* ferroelectric orthorhombic HfO₂, defect pair of a La dopant on a Hf site and a La dopant on a Hf site, charge -1, spin 1/2, about C1 symmetry, nucleus: O with 3 Hf at 2.13 to 2.23 Å and 1 O at 2.25 Å, with the most spin: r2SCAN on HSE06 geometries (remark: this charge is never the stable one; the defect's images may have set the spin's place; the electron may be partly the host's own) ¹⁷O quadrupole coupling constant -7.09 MHz, Voronoi spin population of the atom 0.494 electrons